Compound, Space group, System, Theory, Remark, Result
orthorhombic ErMnO3, #62, "(001) slab, 5.2 Å thick film", PBEsol, -, mean distance to the nearest neighbour 1.933 Å; distance between the film's outermost nuclei 4.238 Å; shortest distance between two atoms 1.817 Å
A-site-ordered perovskite YMn3Al4O12, -, "lead substitutional on manganese, substituted fraction x = 1/6", mBJ, "not the ground state; doubtful: the moment doesn't fit the electron count, so bands are partly filled on this k-mesh", calculated widest gap near the Fermi level 1.757 eV; calculated gap between filled and empty levels 0.000 eV
hexagonal Y5NiPb3, #193, "neutral yttrium on the lead site, cell size N_atoms = 36", r2SCAN, -, largest shift of a host atom 0.471 Å
BeP2, C2/c, -, PET-OMat-S (machine-learned potential), -, energy of formation -0.4 eV per atom
triclinic In4Al3P6As, #1, "neutral arsenic on the phosphorus site (site 3 of 6), supercell size: 28 atoms, reference: pure elements", HSE06, doubtful: it includes the strain energy of another functional's geometry, defect formation energy 0.1 eV
trigonal Ba2CaS3, #164, "antimony substitutional on sulfur (next to 3 Ba and 3 Ca), substituted fraction x = 1/12", mBJ, -, net spin moment of the cell 1 μB; largest spin moment on one atom 0.304 μB
rhombohedral ZnPbF6, #148, "(10-10) slab, 7.6 Å thick film", LDA, -, electron affinity 8.2 eV
tetragonal Zr2FeSi2, #127, -, PET-OMat-S (machine-learned potential), without LO-TO splitting, top optical phonon 424 cm⁻¹
tetragonal Sc4SiTe3, #139, "(100) slab, 5.7 Å thick film", GAM, -, work function 3.7 eV
tetragonal Ti2Pd2GaSb, #122, -, HSE06, doubtful: it includes the strain energy of another functional's geometry, energy of formation -0.7 eV per atom
rhombohedral Rb2SrSe2O8, #166, -, PBEsol, doubtful, hole mass (harmonic mean over directions) 4.198 m_e
tetragonal CuTi2Sb3, #115, "arsenic substitutional on antimony (5-fold site), substituted fraction x = 1/12", PBEsol+DMFT, -, largest lasting moment of a d shell in the paramagnet 0.267 μB; largest instantaneous moment of a d shell 1.666 μB